DFT results

HSE06 run on ZnTe, Mo substitutional on Zn (MoZn) (remark: a charge may not be stable) finished: maximum stable charge state, q_max = 2 e
r2SCAN+rVV10//rev-vdW-DF2 run on decomposition of surface-bound Rh(CF3C(O)CC(CF3)O) to adsorbed Rh and adsorbed CF3C(O)CC(CF3)O on rhodium (100) (remark: the same calculation in rev-vdW-DF2 missed its lab check; a bond is so stretched that an adsorbate may be little more than its pieces; a ligand is bound by another atom than usual) finished: ETS − EIS, with the adsorbed reactant as initial state = 0.80 eV
DD-PBE0 on HSE06 geometries run on m-HfO2, Si substitutional on Hf adjacent to the N interstitial (Si_Hf–N_i), charge +2, spin 1/2, about C1 symmetry, nucleus: O with 1 N at 1.30 Å and 2 Hf at 2.18 to 2.41 Å, 1.3 Å from the atom with the most spin finished: isotropic hyperfine interaction with the oxygen-17 nucleus = -20.4 MHz, ¹⁷O anisotropic HFCC A_aniso (A∥ = A_iso + 2A_aniso) = -37.3 MHz, ¹⁷O quadrupole coupling constant = -12.5 MHz, integrated spin magnetization in the atom's Voronoi volume = 0.205 electrons
PBEsol on r2SCAN geometries run on RuTi in Pm-3m, Zr in solid solution, chemical potentials bounded by the elemental phases or spontaneous vacancy formation, competing compounds not considered (remark: the same calculation in r2SCAN missed its lab check; this route is in doubt) finished: Ru-rich equilibrium activation enthalpy of diffusion via V_Ti, with its most stable site as the zero of energy = 4.64 eV, equilibrium activation energy Q for diffusion via Ti vacancies in the Ti-rich limit, measured from its lowest-energy site = 6.15 eV